Calculated properties

At the DFT-LDA level, a neutral H interstitial in YSeF (Pnma) (24-atom cell) (remark: doubtful: the moment doesn't fit the electron count, so bands are partly filled on this k-mesh) shows a total spin moment per cell of 0.555 Bohr magnetons and a maximum spin magnetic moment on a single atom of 0.059 Bohr magnetons.
At the HSE06+D3 level, a sheet of HfS2 (R-3m) (4 layers) shows an electron affinity of 5.0 eV.
According to optB88-vdW, orthorhombic SrMgPd (Pnma, No. 62) (remark: doubtful: it includes the strain energy of another functional's geometry) has a heat of formation of -0.6 eV per atom.
According to MS-B86bl, a neutral Mg vacancy (next to 1 S and 3 Te) in trigonal ordered Mg0.5Zn0.5S0.75Te0.25 (P3m1, No. 156) (32-atom cell) (remark: doubtful) has a total spin moment per cell of 0.222 Bohr magnetons and a maximum spin magnetic moment on a single atom of 0.042 Bohr magnetons.
At the PET-OMAD-S (machine-learned potential) level, Mg substituting for In (next to 1 Al, 5 In and 8 Pd) in Pd4In3Al (P4/mmm) (1 in 12) shows a ΔE_sub of -0.7 eV.
At the DFT (PBEsol) level, the (100) surface of Li2BaSiTe4 (I-42m) (15.0 Å film) shows an IP of 5.4 eV.
At the PET-MAD-S 1.6 (machine-learned potential) level, orthorhombic SrCa2In2Ge(010) (Cmcm, No. 63) (11.7 Å film) shows a surface energy σ of 0.5 J m⁻².
At the HSE12s level, Hf substituting for Ti in MoSi2-type Ti2Pd (I4/mmm) (1 in 18) shows a near-Fermi-level density of states (DOS, window half-width ≈ 0.4 eV) of 0.545 states/eV per atom.
According to r2SCAN+rVV10, a neutral Cd vacancy (next to 3 S and 1 Te) in monoclinic ordered PbCdS1.5Te0.5 (Pm, No. 6) (32-atom cell) has a calculated maximum gap around the Fermi energy of 1.284 eV and a calculated E_gap (HOMO-LUMO) of 0.000 eV.
At the vdW-DF-cx level, A15 Nb3Pt shows a near-Fermi-level density of states (DOS, window half-width ≈ 0.4 eV) of 1.119 states/eV per atom.
According to HISS, the (100) surface of InAlBP3 (Pmn21) (11.1 Å film) has a calculated direct gap Eg,dir of 2.118 eV.
According to DFT (PBEsol), cubic MnGa12 (Im-3, No. 204) has a near-Fermi-level density of states (DOS, window half-width ≈ 0.4 eV) of 0.354 states/eV per atom, an electron spin polarization in an energy window around EF of 0.94 %, a G_VRH of 48.22 GPa, a VRH Young's modulus of 119.5 GPa, an elastic modulus C11 of 138.5 GPa and an elastic modulus C12 of 44.99 GPa.